First-principles data

K2BaO2 [P-3m1] by r2SCAN -> formation energy -1.76 eV atom⁻¹